{"formula": "TiTa2", "sg": "#139", "xc": "PBEsol+DMFT", "max. long-lived d moment (PM state) [μB]": 0.272, "largest equal-time local magnetic moment of any d shell [μB]": 1.632, "quasiparticle mass enhancement factor m*/m_b": 1.098}
{"formula": "Ti2W", "sg": "#139", "case": "-3% biaxial strain in the (001) plane", "xc": "PBEsol+DMFT", "max. long-lived d moment (PM state) [μB]": 0.211, "largest equal-time local magnetic moment of any d shell [μB]": 1.632, "quasiparticle mass enhancement factor m*/m_b": 1.158}
{"formula": "MoW3", "sg": "P2/m", "case": "on the lattice of TiW3", "xc": "PBEsol+DMFT", "max. long-lived d moment (PM state) [μB]": 0.027, "largest equal-time local magnetic moment of any d shell [μB]": 1.719, "quasiparticle mass enhancement factor m*/m_b": 1.025}
{"formula": "Mg2MnHgTe4", "sg": "P3m1", "xc": "PBEsol+DMFT", "remark": "not the ground state", "max. long-lived d moment (PM state) [μB]": 4.832, "largest equal-time local magnetic moment of any d shell [μB]": 4.849}
{"formula": "SrRu2O6", "sg": "P-31m", "case": "+0.8% biaxial strain in the (10-10) plane", "xc": "PBEsol+DMFT", "max. long-lived d moment (PM state) [μB]": 0.813, "largest equal-time local magnetic moment of any d shell [μB]": 1.862, "quasiparticle mass enhancement factor m*/m_b": 1.966}
{"formula": "Ni2Zn2Ge", "sg": "#164", "xc": "PBEsol+DMFT", "max. long-lived d moment (PM state) [μB]": 0.049, "largest equal-time local magnetic moment of any d shell [μB]": 0.932, "quasiparticle mass enhancement factor m*/m_b": 1.157}
{"formula": "Ni4Au", "sg": "#166", "case": "at 8 GPa", "xc": "PBEsol+DMFT", "max. long-lived d moment (PM state) [μB]": 0.369, "largest equal-time local magnetic moment of any d shell [μB]": 1.038, "quasiparticle mass enhancement factor m*/m_b": 2.529}
{"formula": "Cr4C5", "sg": "#87", "xc": "PBEsol+DMFT", "max. long-lived d moment (PM state) [μB]": 0.253, "largest equal-time local magnetic moment of any d shell [μB]": 1.846, "quasiparticle mass enhancement factor m*/m_b": 1.256}
{"formula": "HfTaWMo", "sg": "Cmm2", "xc": "PBEsol+DMFT", "max. long-lived d moment (PM state) [μB]": 0.082, "largest equal-time local magnetic moment of any d shell [μB]": 1.751, "quasiparticle mass enhancement factor m*/m_b": 1.024}
{"formula": "Hf3TiCN3", "sg": "#156", "xc": "PBEsol+DMFT", "max. long-lived d moment (PM state) [μB]": 0.069, "largest equal-time local magnetic moment of any d shell [μB]": 1.390, "quasiparticle mass enhancement factor m*/m_b": 1.050}
{"formula": "HfMoP", "sg": "#189", "xc": "PBEsol+DMFT", "max. long-lived d moment (PM state) [μB]": 0.089, "largest equal-time local magnetic moment of any d shell [μB]": 1.701, "quasiparticle mass enhancement factor m*/m_b": 1.080}
{"formula": "NbRh", "sg": "#123", "xc": "PBEsol+DMFT", "max. long-lived d moment (PM state) [μB]": 0.084, "largest equal-time local magnetic moment of any d shell [μB]": 1.729, "quasiparticle mass enhancement factor m*/m_b": 1.126}